Calculated properties

Crystal & Symmetry & Case & Functional & Magnetic moment [μ_B/atom] \\
\hline
Fe$_{3}$Sn & Fm$\bar{3}$m, #225 & (110)-oriented surface, t$_{film}$ = 6.3 Å & DFT (PBEsol) & 1.8 \\
CoMoSi & - & (110)-cut slab, about 8 Å thick, orientation given in the ordered crystal's axes, with platinum in place of the outermost cobalt & AM05 & 0.1 \\
Co$_{2}$Fe$_{2}$NiPt & Amm2, #38 & (010)-oriented surface, t$_{film}$ = 7.3 Å & DFT (PBEsol) & 1.7 \\
L12 Ni$_{3}$Pd & - & (111)-oriented surface, t$_{film}$ = 4.2 Å & AM05 & 0.6 \\